formula	space group	functional	mean atomic volume [Å³/atom]
TiSiO4	Cmmm	PW91+U	9.5